First-principles data

At the r2SCAN level, CrNi2B4 (space group P42/mmc) shows a highest magnetic moment on any atom of 1.80 μ_B, a μ0M of 0.00 T, a magnitude of the spin polarization at the Fermi level of 0.0 % and an E(lowest non-FM order) − E(FM) of -70 meV per magnetic atom.

At the r2SCAN+U level, NiReO3 (space group P-31c) shows a highest magnetic moment on any atom of 1.64 μ_B, a μ0M of 0.00 T and an E(lowest non-FM order) − E(FM) of -32 meV per magnetic atom.

At the r2SCAN+U level, CoVO(PO4) (space group C2/c) shows a highest magnetic moment on any atom of 2.64 μ_B, a μ0M of 0.66 T and an E(lowest non-FM order) − E(FM) of 5.5 meV per magnetic atom.

According to r2SCAN+rVV10, LiMnP (space group Fddd) has a highest magnetic moment on any atom of 3.82 μ_B, a μ0M of 0.00 T and an E(lowest non-FM order) − E(FM) of -485 meV per magnetic atom.

At the PBE level, orthorhombic Co2C shows a highest magnetic moment on any atom of 0.96 μ_B and a μ0M of 0.83 T.

According to PBE, Zr5Al3 (space group I4/mcm) has a highest magnetic moment on any atom of 0.19 μ_B, a μ0M of 0.10 T, a magnitude of the spin polarization at the Fermi level of 14 % and an E(lowest non-FM order) − E(FM) of 0.0 meV per magnetic atom.

At the r2SCAN+U level, AlCrF5 (space group Cmmm) shows a highest magnetic moment on any atom of 2.84 μ_B and a μ0M of 0.00 T.

At the r2SCAN level, Mn2SnSb (space group Pmmn) shows a highest magnetic moment on any atom of 3.72 μ_B, a μ0M of 0.96 T, a magnitude of the spin polarization at the Fermi level of 19 % and an E(lowest non-FM order) − E(FM) of 93.2 meV per magnetic atom.